Crystal, Space group, Case, Functional, Remark, Result
In₂LiNaSe₄, "I4̄, no. 82", -, HSE06, -, calculated E_gap 2.49 eV
Cu₇Ag, "P4/mmm, no. 123", -, r2SCAN+SOC, -, V/N 12.2 A^3/atom
YRhPtPd, Pmmm, -, r²SCAN, -, resistivity ρ at 300 K 22.5 μΩ cm
SnIn₂Pd₉, "P3̄m1, no. 164", -, revTPSS, -, density of electronic states g(E) within roughly 0.4 eV on either side of the Fermi level 0.697 states/eV per atom
Ga2AlP3, P63mc, -, HSE06, -, V/N 20.5 A^3/atom
AgCsAsCl₆, "C2, no. 5", uniaxial strain ε = -0.5% along [001], SCAN+rVV10, "doubtful: the average over energy may be far from the value at the Fermi level itself, and can even change the other way", density of electronic states g(E) within roughly 0.2 eV on either side of the Fermi level 0.577 states/eV per atom
CuMg₂Sr, "R3m, no. 160", -, SevenNet-l3i5 (machine-learned potential), -, bulk modulus K 29 GPa
Al₃CuNiPt, "P3m1, no. 156", uniaxial strain ε = +2.4% along [11̄00], vdW-DF-C09, -, density of electronic states g(E) within roughly 0.2 eV on either side of the Fermi level 0.255 states/eV per atom; uniaxial stress σ (positive in tension) 3.067 GPa